Calculated properties

scandium oxide (space group R-3c), negative charge carriers (e⁻); r2SCAN with spin–orbit coupling; maximum power factor divided by relaxation time at 300 K 40 ×10¹⁰ W/(m K² s); maximum power factor divided by relaxation time at 600 K 65 ×10¹⁰ W/(m K² s); maximum power factor divided by relaxation time at 900 K 74 ×10¹⁰ W/(m K² s)